At the r²SCAN ΔSCF on r²SCAN+rVV10 geometries level, a Si atom (in C6H16NSi; bonded to 2 H and N, and to Si of the surface) of reacted SiH3(NiPr2) (split into C6H16NSi (on Si) and H (on Si)) on clean (100) surface of silicon with p(2×2) ordering of buckled dimers (coverage 0.85 per nm²) (remark: its lab check passed, but had no case like this; other products may be lower) shows a Si 2p3/2 binding energy (referenced to the vacuum level of the adsorbate-free surface, calibrated to one measured line) of 106.08 eV, a Si 2p3/2 relative binding energy (substrate line set to zero) of 1.83 eV, a Si 2p3/2 BE shift from the substrate line (initial-state part only) of 1.09 eV and a relaxation contribution to the Si 2p3/2 chemical shift with respect to the substrate peak of 0.74 eV.
At the r²SCAN ΔSCF on r²SCAN+rVV10 geometries level, a surface Si atom (bonded to 4 Ni and Si, and to O of the adsorbate; level with the adsorbate-free surface's top heavy atom) beside intact adsorbed H2O on bare NiSi(010), in the setting Pnma, whose b is the shortest axis (coverage 0.89 per nm²) (remark: its lab check passed, but had no case like this; the thin slab distorts; the surface is metastable, as it has a lower form) shows an E_B(Si 2p3/2) (E_F = 0, calibrated to one experimental line) of 100.06 eV, a Si 2p3/2 relative binding energy (substrate line set to zero) of 0.50 eV, a Si 2p3/2 BE shift from the substrate line (initial-state part only) of 0.40 eV and a relaxation contribution to the Si 2p3/2 chemical shift with respect to the substrate peak of 0.10 eV.
According to PBEsol ΔSCF on r²SCAN+rVV10 geometries, a Si atom (in C3H9Si; bonded to 3 C, and to N of the surface) of reacted SiHMe3 (split into C3H9Si (on N) and H (on Si)) on amorphous Si3N4 (NH2: 4.3 nm⁻², NH: 4.3 nm⁻²) (coverage 0.86 per nm²) (remark: its lab check passed, but had no case like this; one small patch, and a learned potential made the glass; the surface is metastable, as it has a lower form; other products may be lower) has a Si 2p3/2 binding energy (referenced to the vacuum level of the adsorbate-free surface, calibrated to one measured line) of 104.70 eV and a Si 2p3/2 relative binding energy (substrate line set to zero) of -0.41 eV.
According to r²SCAN ΔSCF on r²SCAN+rVV10 geometries, a surface Si atom (bonded to O and 2 C, and to F of the adsorbate; 1.3 Å below the adsorbate-free surface's top heavy atom) beside reacted MoF6 (split into CH3F5Mo (with CH3 from the slab, with no bond to the surface) and F (on Si)) on amorphous SiO2 with 2.1 OSiMe3 and 2.1 OH per nm² (coverage 0.69 per nm²) (remark: its lab check passed, but had no case like this; one small patch, and a learned potential made the glass; the surface is metastable, as it has a lower form; other products may be lower) has a Si 2p3/2 binding energy (referenced to the vacuum level of the adsorbate-free surface, calibrated to one measured line) of 107.11 eV, a Si 2p3/2 relative binding energy (substrate line set to zero) of -1.27 eV, a Si 2p3/2 BE shift from the substrate line (initial-state part only) of -1.22 eV and a relaxation contribution to the Si 2p3/2 chemical shift with respect to the substrate peak of -0.05 eV.
At the r²SCAN ΔSCF on r²SCAN+rVV10 geometries level, a Si atom (in Cl2HSi; bonded to H and 2 Cl, and to O of the surface) of reacted SiHCl3 (split into Cl2HSi (on O) and Cl (on Ga)) on amorphous InGaZnO4 with 6.9 OH per nm² (coverage 0.86 per nm²) (remark: its lab check passed, but had no case like this; one small patch, and a learned potential made the glass; the surface is metastable, as it has a lower form; other products may be lower) shows a Si 2p3/2 binding energy (referenced to the vacuum level of the adsorbate-free surface, calibrated to one measured line) of 107.91 eV.
At the PBEsol ΔSCF on r²SCAN+rVV10 geometries level, a surface Si atom (bonded to 3 Co, and to N of the adsorbate; 0.1 Å above the adsorbate-free surface's top heavy atom) beside intact adsorbed SiH3(NEt2) on CoSi2(111) without adsorbates, its outer trilayer consisting of one Co plane between two Si planes (coverage 0.91 per nm²) (remark: its lab check passed, but had no case like this; at best metastable, as a reacted form is lower) shows an E_B(Si 2p3/2) (E_F = 0, calibrated to one experimental line) of 99.54 eV and a Si 2p3/2 relative binding energy (substrate line set to zero) of -0.04 eV.
At the r²SCAN ΔSCF on r²SCAN+rVV10 geometries level, a Si atom (in C3H9Si; bonded to 3 C, and to Ta of the surface) of reacted SiMe3Cl (split into C3H9Si (on Ta) and Cl (on Ta)) on bare, distorted (100) surface of cubic TaN (coverage 0.65 per nm²) (remark: its lab check passed, but had no case like this; the thin slab distorts; the surface is metastable, as it has a lower form; the slab is probably too thin, so it may be 0.4 eV off; other products may be lower) shows an E_B(Si 2p3/2) (E_F = 0, calibrated to one experimental line) of 99.41 eV.
At the RPBE ΔSCF on r²SCAN+rVV10 geometries level, a Si atom (bonded to N and 3 C) of intact adsorbed trimethyl(pyrrolidino)silane on Ru(0001)-(2×2) with 0.25 ML of O in hcp sites (coverage 0.99 per nm²) (remark: its lab check passed, but had no case like this; the hole is probably overscreened in this small cell) shows an E_B(Si 2p3/2) (E_F = 0, calibrated to one experimental line) of 100.55 eV.